Calculated properties

- the gas-phase dissociative ionization e⁻ + SnCl(NH2)3 → SnCl(NH2)2 + NH2⁺ + 2 e⁻: ωB97M-V//ωB97X-D3(BJ) (remark: not checked against measurements) thermodynamic threshold energy at 0 K 14.21 eV
- monoclinic P21/c Hf0.5Zr0.5O2 with 6.25% cation-site Sc doping and 1.56% of O sites vacant for charge compensation, epitaxially strained to the (001) plane of the polar phase at -2% biaxial strain, in its own lowest-energy orientation, single Hf15Zr15Sc2O63 SQS: r2SCAN+rVV10 mean atomic charge of Sc from Bader analysis 2.10 e, mean atomic charge of Hf from Bader analysis 2.71 e, mean atomic charge of Zr from Bader analysis 2.67 e, mean atomic charge of O from Bader analysis -1.35 e
- Al (Fm-3m), (354) surface, stepped surface with (111) terraces, unreconstructed: LDA on rescaled PBEsol geometries (remark: not checked against measurements) surface energy per unit area 1.10 J/m^2; vs measured: Al (Fm-3m): mean surface energy = 1.08 J/m² (polycrystal)
- gaseous AlH(NiPr2), name: (diisopropylamido)hydridoaluminium: ωB97M-V without VV10//ωB97X-D3(BJ) net dipole moment 1.28 D